First-principles data

We ran PBEsol ΔSCF on r2SCAN+rVV10 geometries on a surface Hf atom (bonded to 6 O, and to O of the adsorbate; 3.1 Å below the adsorbate-free surface's top heavy atom) beside reacted BuPO3H2 (split into C4H10O3P (on Hf) and H (on O)) on amorphous HfO₂ bearing 6.7 OH groups per square nanometer (adsorbate coverage of 0.42 per nm²) (remark: its lab check passed, but had no case like this; one small patch, and a learned potential made the glass; other products may be lower; less sure for a transition metal in a compound) and found that its binding energy offset of the hafnium 4f7/2 photoemission peak from the substrate's own peak is 0.46 eV.